{"formula": "zinc-blende ZnSe", "sg": "F-43m", "case": "substitutional In impurity at the Zn site, charge +1", "xc": "GGA-PBEsol", "In–Se distance to the 4 nearest Se neighbors [Å]": 2.58, "force constant k of the In–Se stretch (4 nearest Se atoms) [eV/Å²]": 5.9}